Computed values

| crystal | symmetry | functional | remark | result |
|---|---|---|---|---|
| B2CsO12Rb2Ta3 | Amm2, No. 38 | HSE06 | - | computed least direct gap 4.33 eV; computed band gap with spin-orbit coupling 4.08 eV |
| Cu3FK2S2 | R-3m, No. 166 | HSE06 | - | computed least direct gap 2.41 eV |
| Al2MgSe4 | I-4, No. 82 | HSE06 | - | computed least direct gap 3.78 eV |
| CsI2LuO12Pr2 | R-3, No. 148 | r2SCAN0 | 4f levels left out | computed least direct gap 6.21 eV |
| Cs4Li2WNiAs4 | I222 | HSE06 | - | computed least direct gap 1.13 eV |
| In2SeSi | I-42d, No. 122 | HSE06 | - | computed least direct gap 1.00 eV; density 4.83 g/cm³; energy above competing phases 93 meV/atom |
| CaHgO2 | R-3m | r2SCAN0 | - | computed least direct gap 5.25 eV; density 6.63 g/cm³; energy above competing phases -110 meV/atom |
| CaO4SrZn2 | P21/c, No. 14 | HSE06 | - | computed least direct gap 3.88 eV |